DFT results

Crystal & Space group & System & Method & Result \\
\hline
C$_{6}$H$_{9}$NO$_{4}$S & #14 & pressurized to 2 GPa & LDA & calculated smallest valence-to-conduction band gap at the same k-point 3.650 eV \\
SrCrO$_{2}$ & #123 & (100) biaxial strain, ε$_{∥}$ = +2%, ε$_{⊥}$ = 0 & r2SCAN & maximum local spin moment 3.399 μ_B; E$_{strain}$ 8.509 meV atom⁻¹; average in-plane normal stress (+ tensile, − compressive) 5.066 GPa \\